DFT results

With HSE12s, we obtain for a Ni-on-Ir substitution in a sheet of IrSF (sublattice concentration 1/12) (remark: doubtful: differences from other cells or methods may come from unequal k-meshes, smearings or other settings) a theoretical gap between filled and empty levels of 0.253 eV. Calculations on an Au-on-Pd substitution (site 3 of 3) in tetragonal La₂Pd₄InSi₃ (P4̄m2) (sublattice concentration 1/16) with HSE06 hybrid DFT yield a substitution energy of 0.71 eV. With DFT (PBEsol), we obtain for Sr4ZnCdO6 (C2/m) (remark: doubtful: the cell and its end members may not have kept one structure) an energy of mixing from Sr2ZnO3 and Sr2CdO3 in the Immm structure of -2.117 meV/atom. With r2SCAN meta-GGA, we obtain for an As-on-Te substitution (next to 2 Cd and 2 Zn) in monoclinic CdZn₂SeTe₂ (Cm) (sublattice concentration 1/12) a lattice constant a of 14.31 Å, a lattice constant b of 4.222 Å, a lattice constant c of 6.156 Å, a mean distance from the doped site to its 4 nearest neighbours of 2.513 Å and a change in volume per atom of -1.515 %. With r2SCAN meta-GGA, we obtain for triclinic Fe₃Pd₂Ni₂ (P1̄) a theoretical band gap of 0.00 eV. Calculations on neutral antisite Ga on the Zn sublattice in tetragonal Ti₂ZnGa (P4/mmm) (32-atom cell, μ_i = μ_i(pure element)) with r²SCAN+D3(BJ)-ATM yield a formation energy of -0.60 eV. With WC, we obtain for a P-on-Mg substitution in wurtzite magnesium telluride (P6₃mc) (sublattice concentration 1/24) a theoretical gap between filled and empty levels of 0.594 eV. With N12-SX, we obtain for the (112̄0) surface of rhombohedral cadmium sulphide (R3m) (4.1 Å thick film) (remark: doubtful: it includes the strain energy of another functional's geometry) a surface energy of 0.29 J/m2. With HSE06 hybrid DFT, we obtain for O substituting for N in Sc3SnN2 (P63/mmc) (1 in 12) a density of states within about 0.4 eV of the Fermi level of 0.214 states/eV per atom. With DFT (PBEsol), we obtain for the (010) surface of TaNbCo2 (P21/m) (3.9 Å film) a work function of 4.59 eV. With HSEsol, we obtain for the (100) surface of orthorhombic Zr₃B₄ (Immm) (8.0 Å thick film) (remark: doubtful: it includes the strain energy of another functional's geometry) a surface energy of 3.27 J/m2. With SOGGA11, we obtain for the neutral Hf vacancy in tetragonal HfSiC₂ (P4̄m2) (32-atom cell, μ_i = μ_i(pure element)) a formation energy of 3.95 eV.